Calculated properties

Crystal, Symmetry, Case, Method, Remark, Result
zinc-blende ZnSe, F-43m, "N on Se's site next to a vacancy of Se, charge -1, Cs symmetry, local vibrational mode: the 2nd highest of 4", DFT-r2SCAN, the structure may be metastable in r2SCAN, ν_harm 533 cm⁻¹; vibrational wavenumber in the harmonic approximation using a cell with 64 sites and a single k point 533 cm⁻¹; harmonic frequency ω with nitrogen-15 substituted for the defect's nitrogen-14 atom 516 cm⁻¹
α-cristobalite SiO2(101) surface with a single-silanol density of 4.9 nm⁻², -, "reaction O-BMe2* + O3 → O-BMe(OOOMe)* (oxidant's insertion; following O-H* + BMe3 → O-BMe2* + CH4; the grafted B is bonded to one O of the surface), in-plane supercell area 1.63 nm²", transition-state theory on r²SCAN+rVV10, not checked against measurements; a barrierless path may exist; a lower path may exist; one determinant describes ozone poorly; other bonds change too, log10(k/s⁻¹) from the adsorbed state at 300 °C 9.5; log10(k/s⁻¹) from the adsorbed state at 400 °C 9.7
non-crystalline ZrSiO4, -, "one H2O molecule, energetically preferred site in one glass model, centered 2.35 Å from the nearest atom of the unperturbed network, closest approach H–O at 1.55 Å, guest at rest", r²SCAN+rVV10, "a learned potential made the glass; for the intact gas, which may also react with the glass", harmonic vibrational frequency of the guest's highest mode with the glass atoms frozen 3400 cm⁻¹; 2nd highest harmonic vibrational wavenumber of the guest in the rigid glass 3030 cm⁻¹; harmonic vibrational frequency of the guest's 3rd highest mode with the glass atoms frozen 1550 cm⁻¹; harmonic vibrational frequency of the guest's 4th highest mode with the glass atoms frozen 920 cm⁻¹; harmonic vibrational frequency of the guest's 5th highest mode with the glass atoms frozen 750 cm⁻¹; harmonic vibrational frequency of the guest's 6th highest mode with the glass atoms frozen 670 cm⁻¹
amorphous In-Ga-Zn oxide (In:Ga:Zn = 2:1:2), -, "O atom (bonded to 1 In, 1 Ga and 2 Zn at 1.85 to 2.23 Å), defect-free, quenched sample 6", LAK on r²SCAN geometries, such values missed their lab check; a learned potential made the glass, ¹⁷O QCC (C_Q) -2.73 MHz
orthorhombic Sb2S3, -, "Si incorporated on the Sb sublattice, 4c Wyckoff site, 5 S neighbors, mean distance 2.70 Å", r²SCAN+rVV10 with HSE06 band edges, this method missed its lab check, q_max (stable charge states) 1 e; lowest stable defect charge state -1 e
3C-SiC, F-43m, "Al on Si's site next to C on Si's site, 3C polytype, charge -1, Cs symmetry, atom: the defect's C, with 4 C as neighbours", DFT-r2SCAN, -, "on-site force constant along the stiffest axis (all other atoms fixed) 22.6 eV/Å²; on-site force constant along the intermediate principal axis (all other atoms fixed) 20.1 eV/Å²; on-site IFC (softest axis, other atoms fixed) 19.8 eV/Å²"
monolayer MoS2 with top-side S vacancies at one per 16 top S sites, -, "etch step CH3F(g) → CH3 (near the surface, with no covalent bond to it) + F (on 2 Mo) (CH3F breaking its C-F bond), A_cell = 1.40 nm²", r²SCAN+rVV10, charges from the smooth valence density, atoms-in-molecules charge on the reacting carbon atom in the transition structure 0.00 e; atoms-in-molecules charge on the reacting fluorine atom in the transition structure -0.67 e
Ti(C6H6)2 on the mixed silicon/titanium-terminated Ti5Si3 (0001) surface, -, -, rev-vdW-DF2, -, smallest bond length between Ti of the adsorbate and Si of the surface 2.78 Å; smallest bond length between H of the adsorbate and Ti of the surface 2.00 Å; smallest bond length between C of the adsorbate and Ti of the surface 2.18 Å; longest Ti–C bond in the adsorbed species 2.46 Å; d_max(C-C) within the adsorbate 1.52 Å; length of the C–H bond in the adsorbed state 1.15 Å
[Hf(C2H3O2)2(OH)4]²⁻ dianion in the aqueous phase, -, "distorted pentagonal bipyramidal, singlet, ligand bound by 3 carboxyl O; ligand, in any protonation state: acetate", B3LYP-D4/C-PCM with no outer waters, -, highest harmonic frequency 3847 cm⁻¹
Se replacing one Si atom near the interface of the SiO2/Si(001) stack after H addition, -, "d_int = 3.7 Å (in Si, from interface #1)", TASK, one site in one model; shallow levels aren't counted, stable defect charge state q from VBM to CBM of Si 1 e
InGaZnO4 in a low-density amorphous state at 5.53 g/cm³, -, "O atom (bonded to 1 In, 1 Ga and 1 Zn; to 1 In, 1 Ga and 2 Zn without the defect; 3.11 Å from the defect) at an O vacancy with one H 2.2 Å away (charge -1; as H on metal; the missing O was bonded to 2 In and 1 Ga; the metals nearest to the vacant site are In at 1.4 Å, In at 1.9 Å, Ga at 2.9 Å, Zn at 3.0 Å and Ga at 3.1 Å)", DFT-r2SCAN, "not checked against measurements; a learned potential made the glass; it may ionize in a larger cell; metals trap two of the electrons, and in HSE06 such forms are almost never as stable as charge +1; without the cell's charged background, about 0.2 eV higher per unit of positive charge; with the core hole its sign may differ", O 1s BE shift (initial state only) vs. mean O BE of the defect-free film -0.07 eV; initial-state O 1s core-level shift (CLS) from the same atom's binding energy in the pristine structure -0.22 eV
Si, Fd-3m, "cleavage through a sheet of Ge on Si sites in the (111) plane, 7.8 Ge per nm² or 1 per primitive cell of the plane, neutral cell, cut between atomic planes 2.36 Å apart, with Ge on the relaxed surface after cleaving", DFT-r2SCAN, -, q_Bader(Ge) -0.37 e; d_min(Ge-Si) 2.347 Å; vertical position of Ge with respect to the outermost host atom (positive outward) 0.76 Å; Ge magnetic moment 0.31 μB
TDMAH/GaP(110) (clean surface), -, molecularly adsorbed at 0.80 per nm², HSE06-D3//r²SCAN+rVV10, the same calculation in r2SCAN+rVV10 missed its lab check, "E_slab+ads − E_slab − E_ads,free -2.67 eV"
amorphous Ga2O3 (a-Ga2O3), -, "O atom (neighbours Ga at 1.82 Å (which has 4 O), Ga at 1.88 Å (5 O), Ga at 1.93 Å (4 O); 2.4 Å from the defect) at an O vacancy holding one H (charge -1; as H on metal; the missing O was bonded to 3 Ga; nearest metals Ga at 1.4 Å, Ga at 1.5 Å, Ga at 2.6 Å, Ga at 2.8 Å and Ga at 3.4 Å)", HSE06 on r²SCAN geometries, such values missed their lab check; a learned potential made the glass; the structure isn't a minimum in HSE06; metals trap two of the electrons, ¹⁷O QCC (C_Q) 6.05 MHz; quadrupolar asymmetry 0.42
hydrogen adatom on iridium (100), -, -, transition-state theory on RPBE with r²SCAN+rVV10's prefactor, the same calculation in r2SCAN+rVV10 missed its lab check on barriers, per-path rate constant for hopping in the lowest-barrier direction at 25 °C 3.1e+11 s⁻¹; per-path rate constant for hopping in the lowest-barrier direction at 100 °C 7.2e+11 s⁻¹
bare Au(111), -, "ordered monolayer of the thiol C11H24OS (R-SH → RS* + ½ H2, R = 11-hydroxyundecyl), 5.49 molecules per nm², 2 per cell", rev-vdW-DF2, without the metal adatoms that real thiolates bind; without the herringbone reconstruction, number of gauche defects in the tails 0 per cell; ⟨N_bonds⟩ (molecule–surface) 2 per molecule; mean molecule–substrate sulfur–gold bond distance 2.50 Å